SrSc₂SnO₆ (R3), external pressure of 4 GPa; WC; volume: 12.6 Å³ per atom
Ca₂MoO₅ (C2), external pressure of 9 GPa; HSEsol; volume: 13.3 Å³ per atom
ordered Ta₀.₅Nb₀.₅AsO₅ (Amm2); PBEsol; volume: 14.8 Å³ per atom
WTi₂C₃ (Cm); PBEsol; volume: 10.4 Å³ per atom